Calculated properties

| compound | case | theory | remark | net N growth per cycle (400 °C) [atoms/nm²] | net Ti growth per cycle (400 °C) [atoms/nm²] |
|---|---|---|---|---|---|
| thermal ALD of TiN on N/Ti-terminated TiN(100) from TiI4, then H2, then NH3 | doses: 10 Pa for 2 s then 100 Pa for 10 s then 100 Pa for 10 s, with 5 s purges | a mean-field microkinetic model on optB88-vdW//rev-vdW-DF2 (worse than guessing on published processes) | this model missed its lab check; the model lacks some of a nitride's states, so a lack of growth may be false; no growth of TiN; that may be false, as this functional puts deposition too far uphill | 0.00 | 0.00 |